DFT results

SrTaF7 [Cmcm] by DFT-r2SCAN -> density 3.79 g/cm³, energy above competing phases 63 meV/atom, cohesive energy 5.53 eV/atom
Cs2CaTiF6 (cesium calcium titanium fluoride) [Fm-3m, cubic] by DFT-r2SCAN -> density 4.50 g/cm³, energy above competing phases 47 meV/atom, cohesive energy 4.77 eV/atom